At the r2SCAN-D4//ωB97X-D3(BJ) level, gaseous InH3 (name: indium trihydride) (remark: not checked against measurements) shows a vertical ionization energy of 10.39 eV, an adiabatic ionisation energy (cation relaxes to weakly associated fragments) of 9.50 eV, a vertical electron affinity EA_v of 0.48 eV, an adiabatic EA of 0.67 eV and a VDE (anion) of 1.24 eV.

According to B2GP-PLYP-D3(BJ)//ωB97X-D3(BJ), gaseous Ir(iPr-amd) (name: (N,N'-diisopropylacetamidinato)iridium) (remark: not checked against measurements) has a vertical ionization energy of 6.00 eV and an adiabatic ionisation potential (AIP) of 5.86 eV.

At the CCSD(T)//ωB97X-D3(BJ) level, gaseous ReOF2 (name: difluorooxorhenium) (remark: not checked against measurements) shows a vertical ionization energy of 9.68 eV and a vertical electron affinity EA_v of 1.37 eV.

At the ωB97M-V//ωB97X-D3(BJ) level, gaseous InMe2(OSiMe3) (name: dimethyl(trimethylsiloxo)indium) (remark: not checked against measurements) shows a vertical ionization energy of 9.27 eV, an adiabatic ionisation potential (AIP) of 8.53 eV, an adiabatic EA of 0.69 eV and a VDE (anion) of 1.63 eV.

According to B2GP-PLYP-D3(BJ)//ωB97X-D3(BJ), gaseous CF3C≡CH (name: 3,3,3-trifluoropropyne) has a vertical ionization energy of 12.14 eV and an adiabatic ionisation potential (AIP) of 11.79 eV.

At the CCSD(T)//ωB97X-D3(BJ) level, gaseous Mo(NMe2) (name: (dimethylamido)molybdenum) (remark: not checked against measurements) shows a vertical ionization energy of 6.17 eV, an adiabatic ionisation potential (AIP) of 6.06 eV, a vertical electron affinity EA_v of 0.64 eV, an adiabatic EA of 0.70 eV and a VDE (anion) of 0.70 eV.

At the CCSD(T)//ωB97X-D3(BJ) level, gaseous ZnO (name: zinc monoxide) (remark: not checked against measurements; not a one-electron transition, so may not be a spectrum's first strong band; the neutral has a lower form) shows a vertical ionization energy of 8.85 eV.

According to PBE0-D3(BJ)//ωB97X-D3(BJ), gaseous CF2ClI (name: chlorodifluoroiodomethane) has a vertical ionization energy of 10.09 eV and an adiabatic ionisation potential (AIP) of 9.91 eV.

According to ωB97M-V//ωB97X-D3(BJ), gaseous B(OEt)3 (name: triethoxyborane (TEB)) (remark: not checked against measurements) has a vertical ionization energy of 10.18 eV and an adiabatic ionisation potential (AIP) of 9.64 eV.

According to B2GP-PLYP-D3(BJ)//ωB97X-D3(BJ), gaseous Si(NMe2)2(OiPr) (name: bis(dimethylamido)(isopropoxo)silicon) (remark: not checked against measurements) has a vertical ionization energy of 6.60 eV, an adiabatic ionisation potential (AIP) of 5.08 eV, a vertical electron affinity EA_v of 0.23 eV, an adiabatic EA of 1.06 eV and a VDE (anion) of 1.75 eV.

At the r2SCAN-D4//ωB97X-D3(BJ) level, gaseous Nb(OMe) (name: methoxoniobium) (remark: not checked against measurements) shows a vertical ionization energy of 6.65 eV, an adiabatic ionisation potential (AIP) of 6.21 eV, a vertical electron affinity EA_v of 0.44 eV, an adiabatic EA of 0.47 eV and a VDE (anion) of 0.48 eV.

At the ωB97M-V//ωB97X-D3(BJ) level, gaseous LaCl2Br (name: bromodichlorolanthanum) shows a vertical ionization energy of 10.58 eV.

At the B2GP-PLYP-D3(BJ)//ωB97X-D3(BJ) level, gaseous ZnEt(OMe) (name: ethyl(methoxo)zinc) (remark: not checked against measurements) shows a vertical ionization energy of 9.47 eV and an adiabatic ionisation potential (AIP) of 9.05 eV.

At the r2SCAN-D4//ωB97X-D3(BJ) level, gaseous AlMe2(NMe3) (name: dimethyl(trimethylamine)aluminium) (remark: not checked against measurements) shows a vertical ionization energy of 5.74 eV, an adiabatic ionisation potential (AIP) of 4.76 eV, an adiabatic EA of -0.01 eV and a VDE (anion) of 0.54 eV.

According to ωB97M-V//ωB97X-D3(BJ), gaseous Pd(CO)3 (name: tricarbonylpalladium) (remark: not checked against measurements) has a vertical ionization energy of 9.05 eV, an adiabatic ionisation potential (AIP) of 8.14 eV, a vertical electron affinity EA_v of 0.49 eV, an adiabatic EA of 0.60 eV and a VDE (anion) of 0.77 eV.

At the B2GP-PLYP-D3(BJ)//ωB97X-D3(BJ) level, gaseous Al(dmae) (name: (2-dimethylaminoethoxo)aluminium) (remark: not checked against measurements) shows a vertical ionization energy of 7.07 eV and an adiabatic ionisation potential (AIP) of 6.68 eV.

According to B2GP-PLYP-D3(BJ)//ωB97X-D3(BJ), gaseous InCl2(dmp) (name: dichloro(3-dimethylaminopropyl)indium) (remark: not checked against measurements) has a vertical ionization energy of 9.28 eV, an adiabatic ionisation potential (AIP) of 8.33 eV, an adiabatic EA of 0.60 eV and a VDE (anion) of 2.23 eV.

According to CCSD(T)//ωB97X-D3(BJ), gaseous In(vinyl) (name: vinylindium) (remark: not checked against measurements) has a vertical ionization energy of 7.77 eV, an adiabatic ionisation potential (AIP) of 7.56 eV, a vertical electron affinity EA_v of 0.14 eV, an adiabatic EA of 0.24 eV and a VDE (anion) of 0.24 eV.

At the CCSD(T)//ωB97X-D3(BJ) level, gaseous GaMe(NH2)2 (name: diamido(methyl)gallium) shows a vertical ionization energy of 9.01 eV.

According to ωB97M-V//ωB97X-D3(BJ), gaseous Hf(MeCp) (name: (methylcyclopentadienyl)hafnium) (remark: not checked against measurements; spin-contaminated) has a vertical ionization energy of 5.91 eV.

According to B2GP-PLYP-D3(BJ)//ωB97X-D3(BJ), gaseous Ru(CO)(N2) (name: carbonyl(dinitrogen)ruthenium) (remark: not checked against measurements) has a vertical ionization energy of 7.68 eV, an adiabatic ionisation potential (AIP) of 7.57 eV, a vertical electron affinity EA_v of 1.37 eV, an adiabatic EA of 1.60 eV and a VDE (anion) of 1.60 eV.

According to CCSD(T)//ωB97X-D3(BJ), gaseous GeH2(thf) (name: dihydrido(tetrahydrofuran)germanium) (remark: not checked against measurements) has a vertical ionization energy of 7.95 eV, an adiabatic ionisation potential (AIP) of 7.09 eV, an AEA to a weakly bound anionic complex of fragments of 0.61 eV and a vertical detachment energy of the anion (weakly bound fragments) of 1.33 eV.

At the B2GP-PLYP-D3(BJ)//ωB97X-D3(BJ) level, gaseous GaMe2Cl (name: chlorodimethylgallium) shows a vertical ionization energy of 10.04 eV.

At the PBE0-D3(BJ)//ωB97X-D3(BJ) level, gaseous Mg(CF3)Cl (name: chloro(trifluoromethyl)magnesium) (remark: not checked against measurements) shows a vertical ionization energy of 10.76 eV, an adiabatic ionisation potential (AIP) of 9.77 eV, a vertical electron affinity EA_v of 0.51 eV, an adiabatic EA of 1.29 eV and a VDE (anion) of 2.04 eV.